ordered Ta₀.₇₅Nb₀.₂₅As [Pmm2, No. 25], (001)-oriented surface; RPBE; adsorption energy of N by RPBE: -1.51 eV
rock-salt ScAs [Fm3̄m, No. 225], (100)-oriented surface, slab: large; RPBE; adsorption energy of N by RPBE: 1.38 eV
orthorhombic Co₂Si, (013)-oriented surface, slab: large; RPBE; adsorption energy of N by RPBE: -0.25 eV; adsorption energy of O by RPBE: -0.31 eV; adsorption energy of N less that of O by RPBE: 0.06 eV
Ca₂La₄CoGe₅ [P2₁/m, No. 11], (001)-oriented surface; RPBE; adsorption energy of N by RPBE: -1.60 eV
Ba₅NiBi₂ [Pbam, No. 55], (100)-oriented surface; RPBE; adsorption energy of N by RPBE: -0.93 eV
La₁₁Se₈S₈ [P4̄, No. 81], (121)-oriented surface; RPBE; adsorption energy of N by RPBE: 0.24 eV
barringerite (Fe₂P), (112̄1)-oriented surface; RPBE; adsorption energy of N by RPBE: -0.57 eV
LaNd₂Ir₆ [Imma, No. 74], (001)-oriented surface, slab: large; RPBE; adsorption energy of N by RPBE: -0.85 eV; adsorption energy of O by RPBE: -0.81 eV; adsorption energy of N less that of O by RPBE: -0.04 eV
NbMo₂O₃ [P4/mmm, No. 123], (001)-oriented surface; RPBE; adsorption energy of N by RPBE: -1.26 eV
Ti₂CO [I4₁/amd, No. 141], (100)-oriented surface; RPBE; adsorption energy of N by RPBE: -0.15 eV
Ca₂Y₈Th₂C₁₅ [P2/m, No. 10], (001)-oriented surface; RPBE; adsorption energy of N by RPBE: -1.14 eV
Mn₂IrAu [P4/mmm, No. 123], (102)-oriented surface, slab: large; RPBE; adsorption energy of N by RPBE: -0.13 eV